First-principles data

Calculations on Ir(211) with adsorbed CH3CH2CH with rev-vdW-DF2 yield a minimum adsorbate–surface C–Ir distance of 2.07 Å, a length of the longest C-H bond within the adsorbed species of 1.11 Å and a maximum C-C bond length within the adsorbate of 1.53 Å.